Computed values

DFT-PBE gives PtTiN2 [R-3m, #166] a DOS within ~0.2 eV of EF of 0.621 states/eV per atom and a Fermi-surface average of vF of 3.853 10⁵ m/s.
vdW-DF2 gives Hf2NSe [Pmm2, #25] (same cell size and shape as Hf2NS) a DOS within ~0.2 eV of EF of 0.482 states/eV per atom and a Fermi-surface average of vF of 3.533 10⁵ m/s.
DFT-PBE predicts that Fe2Ni2N [Cmmm, #65] has a DOS within ~0.2 eV of EF of 1.031 states/eV per atom, an electron spin polarization in an energy window around EF of -42.83 % and a maximum site-projected spin moment of 2.179 μ_B.
WC predicts that Sr2RuTaO6 [P4/mmm, #123] has a DOS within ~0.2 eV of EF of 0.288 states/eV per atom, an electron spin polarization in an energy window around EF of -25.82 % and a maximum site-projected spin moment of 0.730 μ_B.